Simulation summary

r²SCAN+rVV10 gives an As• defect bonded to one each of Al, Ga and In near the Al₂O₃/In₀.₅Ga₀.₅As(001) (As-terminated) interface (1.1 Å into the In0.5Ga0.5As from interface 1, the upper As-terminated (001) face of In0.5Ga0.5As against Al2O3, total charge 0, reaction: among the atoms of As• + NH3, a step that breaks As-As and N-H and forms As-H and As-N) (remark: one path at one site in one model; a more direct path may be much lower; not checked against measurements) a TS energy referenced to the separated reactants, neutral dangling bond and gas-phase NH3 of 0.38 eV.